4H-SiC (space group P63mc), interstitial H next to interstitial H, 4H polytype, charge 0, C3v symmetry, local vibrational mode: the 2nd highest of 3, mainly a rattling of the whole H2 molecule, 2-fold degenerate by r²SCAN -> harm. freq. 1278 1/cm, wavenumber ν̃ in the harmonic approximation from the smaller displacement set of the XC functional comparison 1286 1/cm
InGaZnO₄ (amorphous, low density, 5.24 g/cm³), O atom (bonded to 1 In, 2 Ga and 1 Zn at 1.83 to 2.65 Å), sample 8, generated by quenching, no defect introduced by r²SCAN with semicore states (remark: such values missed their lab check; a learned potential made the glass) -> C_Q(¹⁷O) -3.32 MHz
reaction Rh(acac)(CO)* → Rh(acac)* + CO* on Rh(211), acac: acetylacetonate by r²SCAN+rVV10//rev-vdW-DF2 (remark: this method puts whole depositions too far uphill; the slab's lower magnetic state isn't used) -> reaction energy for separately adsorbed reactants and products -0.25 eV
Ge–H bond scission by OH⁻(aq) in the GeH(GeH₃)₂-H cluster model of germanium, 1 further explicit water, etchant at 1 mol/L, direct path with no adduct by ωB97M-V/C-PCM//B3LYP-D4 (remark: this method missed its lab check; the change with temperature is unreliable; with so few waters the separated reactants lie too high, so the etchant seems too reactive; ωB97M-V's barriers for Ge and SiGe are far above those from measured etch rates) -> base-10 logarithm of the per-bond Eyring rate in s⁻¹ at 80 °C and an etchant concentration of 1 mol L⁻¹ -1.2
isolated neutral Zn–Lu atom pair, best candidate found for the electronic ground state by scalar-relativistic r²SCAN -> energy separation of the two lowest-lying electronic configurations found at an internuclear distance of 0.9 Å 0.36 eV, energy separation of the two lowest-lying electronic configurations found at an internuclear distance of 1 Å 0.31 eV, energy separation of the two lowest-lying electronic configurations found at an internuclear distance of 1.1 Å 0.07 eV, energy separation of the two lowest-lying electronic configurations found at an internuclear distance of 1.2 Å 0.18 eV, energy separation of the two lowest-lying electronic configurations found at an internuclear distance of 1.3 Å 0.33 eV, energy separation of the two lowest-lying electronic configurations found at an internuclear distance of 1.4 Å 0.48 eV
gaseous SiH2(NMe3), name: dihydrido(trimethylamine)silicon by ωB97M-V//ωB97X-D3(BJ) (remark: not checked against measurements) -> vertical ionization potential 7.24 eV, first adiabatic ionization energy 6.65 eV
Cu–Cu pair (neutral atoms, isolated), pair energy minus the sum of the isolated-atom energies, lowest state found by scalar-relativistic Hartree-Fock (remark: not checked against measurements) -> potential energy of interaction with the atoms 0.6 Å apart 682.7 eV, potential energy of interaction with the atoms 0.7 Å apart 405.4 eV, potential energy of interaction with the atoms 0.8 Å apart 243.8 eV, potential energy of interaction with the atoms 0.9 Å apart 146.4 eV, potential energy of interaction with the atoms 1 Å apart 89.37 eV, potential energy of interaction with the atoms 1.1 Å apart 56.30 eV
La2CuGe6 (space group Amm2), r2SCAN structure, axes b < a < c by r²SCAN+SOC -> Fermi velocity averaged over the Fermi surface 6.94 ×10⁵ m/s
aqueous cleavage of the Ge-O bond of GeH2(GeH3)-OH (a cluster model of germanium) by F⁻, plus 3 explicit H2O, etchant conc. 1 M, proceeding associatively by ωB97M-V/C-PCM//B3LYP-D4 (remark: this method missed its lab check) -> complexation free energy at 25 °C (reactant complex minus separated reactants) 27.1 kJ mol⁻¹, Gibbs energy of the addition intermediate at 25 °C measured from the isolated reactants 35.5 kJ mol⁻¹, Gibbs free energy change from the separated reactants to the product complex at 25 °C 35.5 kJ mol⁻¹
amorphous mixed oxide of indium, gallium and zinc in the atomic proportions 4:1:1, In atom (bonded to 6 O at 2.06 to 2.41 Å), sample 1, generated by quenching, no defect introduced by LAK on r²SCAN geometries (remark: such values missed their lab check, which had only other elements; a learned potential made the glass) -> ¹¹⁵In NQCC (C_Q) 315 MHz
zinc-blende SiGe, interstitial Cr atom, chemically ordered alloy, most stable configuration at every charge state by HSE06 (remark: not checked against measurements) -> Ω_rel for q = +1 with E_F at the valence-band maximum 11.5 Å³, defect relaxation volume in charge state +1 at E_F = E_CBM 8.6 Å³, biaxial strain coefficient of the formation energy ((001) plane, tensile strain positive) in charge state +1, Fermi energy at the valence-band maximum -79 meV/%, formation energy change per unit tensile strain under [110] uniaxial stress, q = +1, E_F at the valence band maximum -38 meV/%
Mn-containing symmetric tilt CSL boundary Σ13 (320)[001] in fcc-Cu, solute in place of Cu, solute density per area 4.34 nm⁻² by LDA -> local magnetic moment on the Mn solute 3.73 μB
Ru adatom on a freestanding 2H-WS₂ monolayer by r²SCAN+rVV10 (remark: not checked against measurements) -> q = 0 formation energy w.r.t. hcp Ru 4.14 eV
atomic H on H-precovered Ru(0001) (10.1 H/nm²), surface cell area 1.59 nm² by optB88-vdW//rev-vdW-DF2 (remark: the same calculation in rev-vdW-DF2 missed its lab check on clean surfaces; the search may have missed a lower arrangement of the layer) -> formation energy w.r.t. H₂ gas -0.48 eV
Al(111) with a terrace Cl coverage of 5.4 nm⁻², etch step *AlCl2 + *Cl → AlCl3(g) (the Al is an adatom, and takes Cl from the terrace), 1.10 nm² surface cell by r²SCAN+rVV10 -> Bader charge of the reacting Cl atom at the transition state -0.82 e
atomic Br adsorbed on bare NiSi(010), in the setting Pnma, whose b is the shortest axis, coverage of 0.89 nm⁻² by RPBE (remark: the thin slab distorts; the surface is metastable, as it has a lower form) -> shortest Br-Si bond length between adsorbate and surface 2.30 Å
isolated neutral B–O atom pair, best candidate found for the electronic ground state by scalar-relativistic r²SCAN -> highest occupied molecular orbital energy at a separation of 0.05 Å -4.20 eV, highest occupied molecular orbital energy at a separation of 0.07 Å -4.87 eV, highest occupied molecular orbital energy at a separation of 0.1 Å -5.15 eV, highest occupied molecular orbital energy at a separation of 0.125 Å -4.84 eV, highest occupied molecular orbital energy at a separation of 0.15 Å -4.20 eV, highest occupied molecular orbital energy at a separation of 0.2 Å -3.47 eV
an isolated pair of neutral Ga and Ru atoms, lowest electronic state found, head-on collision, by centre-of-mass energy by scalar-relativistic LDA (remark: not checked against measurements) -> distance of closest approach at 1000 eV 0.614 Å, distance of closest approach at 3000 eV 0.4427 Å
O in place of one Si atom 4.5 Å below the Si-terminated hexagonal MoSi2(10-11) surface, relaxed O position: off-site by r²SCAN+rVV10 on rescaled rev-vdW-DF2 geometries (remark: the same calculation in rev-vdW-DF2 missed its lab check on pure metals) -> incorporation energy of O in place of Si (vs. gaseous H₂O less H₂ for O, crystalline Si for the removed atom) 3.11 eV
aqueous [Ru(OH)(H2O)5]⁺, octahedral, singlet by B3LYP-D4/C-PCM with no outer waters -> highest ν_harm 3817 1/cm
bare (110) face of tungsten, reaction HfI4 → HfI4* (between the inhibitors) at a full inhibitor layer of pyridine (bound by pyridine → C5H4N* + ½ H2; 4.7 per nm²), less one molecule per cell,, 1.48 nm² surface unit cell, gas-phase pressure of 10 Pa by transition-state theory on r²SCAN+rVV10 (remark: not checked against measurements; from a constrained structure, not a true saddle; the inhibitors move aside, over an unknown barrier; the top may be a constrained point on the way into the layer; with estimated vibrations) -> base-10 logarithm of the Arrhenius A factor for reaction from the adsorbed precursor state in s⁻¹ at 250 °C 12.2, common logarithm of the forward reaction rate coefficient (per second, from the adsorbed state) at 250 °C 9.8
near-interface C dangling bond (three C–Si back bonds) in model 2 of polar-face 4H-SiC/SiO₂ after H addition, C-face (0001̄) 4H-SiC under study at interface 2 with SiO₂, defect depth 0.9 Å in the 4H-SiC by HSE06 (remark: one site in one model; shallow levels aren't counted; a lower structure may be missing) -> lowest-energy charge state throughout the 4H-SiC gap 0.00 e
diamond cubic Si (space group Fd-3m), interstitial Sc, charge +1, spin 1, about C3v symmetry, nucleus: Si with 4 Si at 2.32 to 2.49 Å and 1 Sc at 2.51 Å, 2.51 Å from the atom with the most spin, mean of 3 alike by r²SCAN on HSE06 geometries (remark: the ground state is unsure) -> Voronoi atomic spin population ρ 0.039 electrons
single-layer MoS₂ after substitution of 0.7 S/nm² by O, 1.40 nm² surface cell by r²SCAN+rVV10 (remark: from a provisional projection) -> ICOHP_avg,before of retained Mo–S back bonds for surface Mo that ends up bonded to 1 added O -3.46 eV, ⟨ICOHP⟩ of intact Mo–S backbonds, after modification, surface Mo with 1 added O -3.48 eV
Ga-Zn-O in the amorphous phase (Ga:Zn at. ratio 5:1), O atom (bonded to 3 Ga; 3.42 Å from the defect) at an O vacancy holding two H (charge +2; as one H on metal and a hydroxyl; the missing O was bonded to 2 Ga and 2 Zn; nearest metals Ga at 1.8 Å, Zn at 2.2 Å, Ga at 2.3 Å, Zn at 2.5 Å and Ga at 3.2 Å) by r²SCAN (remark: not checked against measurements; a learned potential made the glass; without the cell's charged background, about 0.2 eV higher per unit of positive charge; with the core hole its sign may differ) -> initial-state chemical shift of the O 1s binding energy from its mean in the defect-free film 0.08 eV, defect-induced initial-state shift in the O 1s binding energy of the same atom 0.55 eV
dititanium nitride (space group P4₂/mnm), dissolved Cu, rich limits from the elemental reference phases or the onset of spontaneous vacancy formation, neglecting secondary compound phases by PBEsol on r²SCAN geometries (remark: not checked against measurements) -> equilibrium activation energy for diffusion by the interstitial mechanism, relative to its most stable site (Ti-rich limit) 0.62 eV, equilibrium activation energy for diffusion by the interstitial mechanism, relative to its most stable site (N-rich limit) 2.53 eV
α-quartz silicon dioxide, Si monovacancy, charge 0, atom: O with 2 Si at 1.59 Å, 2.5 Å from the defect by r²SCAN -> O Bader charge q (ground state) -1.62 e, shift in the QTAIM atomic charge of O from its value in the defect-free crystal 0.00 e
rutile TiO2 with 2 Al for Ti and 1 O vacancy in 16 formula units, lowest arrangement found, (110) film clamped to the lattice of RuO2, space group Cm, the ideal rutile cell's axes a ≤ b by r²SCAN+rVV10 (remark: not checked against measurements; the rutile cell can't hold a distortion that may lower it; for one orientation of the dopants) -> a-axis lattice constant 4.478 Å, unit-cell edge length b 4.478 Å, lattice constant c 3.106 Å, volume per f.u. 31.13 Å³, max. cell-angle deviation from 90° 1.4 degrees
In-Ga-O in the amorphous phase (In:Ga at. ratio 1:5), Ga atom (bonded to 4 O at 1.84 to 1.87 Å), sample 1, generated by quenching, no defect introduced by HSE06 on r²SCAN geometries (remark: such values missed their lab check; a learned potential made the glass) -> ⁷¹Ga NMR quadrupolar coupling parameter C_Q -19.3 MHz
thermal Ir ALD on Ir(111) using Ir(EtCp)(CO)2 followed by NH₃ and then H₂, doses: 10 Pa for 2 s then 100 Pa for 10 s then 100 Pa for 10 s, with 5 s purges by a mean-field microkinetic model on rev-vdW-DF2 (worse than guessing on published processes) (remark: this model missed its lab check; the precursor already loosens a ligand as it lands; the model has no sink for the precursor's carbon, so any that stays limits growth; no growth of Ir, with solid C favoured; that may be false, as this functional puts deposition too far uphill) -> net growth per cycle (GPC) of Ir at 100 °C 0.014 atoms/nm²
reaction Nb(CH3NCH2)(N(CH3)2)* → Nb(N(CH3)2)* + CH3NCH2* on Si-terminated NbSi2(10-12) by RPBE//rev-vdW-DF2 (remark: this method puts whole depositions too far uphill) -> reaction energy for separately adsorbed reactants and products -0.06 eV
the gas-phase abstraction RuCl4 + H → RuCl3 + HCl by transition-state theory with Eckart tunneling on ωB97M-V//ωB97X-D3(BJ) (remark: not checked against measurements; in ωB97M-V at 300 °C it's limited by collisions, so only an upper bound; a ground state's spin is unsure; needs a change of spin, so may be far slower; a far lower saddle may exist; overstated, as the saddle lies below the reactants) -> log10 of the reaction probability per collision (100 °C, quartet path, high-pressure limit) 0.0, log10 of the reaction probability per collision (200 °C, quartet path, high-pressure limit) 0.0, log10 of the reaction probability per collision (300 °C, quartet path, high-pressure limit) 0.0, log10 of the reaction probability per collision (400 °C, quartet path, high-pressure limit) 0.0